| formula | symmetry | case | method | remark | result |
|---|---|---|---|---|---|
| rhombohedral Nb₂Co₃Ir | R3̄m, no. 166 | - | PET-OMat-S (machine-learned potential) | - | arithmetic mean of the Voigt and Reuss shear moduli 109.0 GPa; E_VRH 282.2 GPa; c11 383.9 GPa; c12 151.3 GPa; c13 164.4 GPa; c33 339.3 GPa |
| Pb3MoO6 | C2/m | -1% biaxial strain in the (001) plane | WC | - | CBM effective mass 0.64 m₀ |
| BaLuCuTe3 | Cmcm | - | PET-OMAD-S (machine-learned potential) | - | E_f -1.10 eV atom⁻¹ |
| tetragonal MgSnBi₂ | P4/mmm, no. 123 | - | optB88-vdW | - | E_f 0.01 eV atom⁻¹ |
| K2ScInO4 | P-6m2 | +2% biaxial strain in the (0001) plane | HSE | - | CBM effective mass 0.48 m₀ |
| hexagonal Co₂Au₂CuSb | P6̄m2, no. 187 | - | r²SCAN | - | calculated electronic band gap 0.00 eV |
| tetragonal Cd₄ZnSeTe₄ | I4̄m2, no. 119 | - | Stillinger-Weber (force field) | without LO-TO splitting | highest optical phonon frequency at Γ 260 cm^-1 |
| tetragonal Ba₂MgHgAs₄ | I4̄m2, no. 119 | - | r²SCAN | - | crystallographic density D_x 6.148 g/cm³; average distance from each atom to its closest neighbor 2.956 Å; unit cell dimension a 4.248 Å; c-axis length 23.93 Å; mean bond length between the Hg site and its 8 nearest neighbours 2.866 Å |